r²SCAN predicts that Cr4Se3S3 (space group R3) (for T = 600 K) has a size of cubic forces relative to harmonic forces in per cent for classical thermal motion of 23, a percent of heat-carrying phonon scattering due to four-phonon processes of 6 and a coherence contribution to lattice thermal conductivity in percent of 4.
r2SCAN+U predicts that ZnFeCrO4 (space group Imma) (at 600 K) has a size of cubic forces relative to harmonic forces in per cent for classical thermal motion of 22, a percent of heat-carrying phonon scattering due to four-phonon processes of 9 and a coherence contribution to lattice thermal conductivity in percent of 5.
r²SCAN gives MgZn2TeO6 (space group C2/c) (for T = 300 K) a size of cubic forces relative to harmonic forces in per cent for classical thermal motion of 15, a percent of heat-carrying phonon scattering due to four-phonon processes of 10 and a coherence contribution to lattice thermal conductivity in percent of 9.
r²SCAN gives Ho6WO12 (space group R-3) (for T = 300 K) a size of cubic forces relative to harmonic forces in per cent for classical thermal motion of 15, a percent of heat-carrying phonon scattering due to four-phonon processes of 10 and a coherence contribution to lattice thermal conductivity in percent of 11.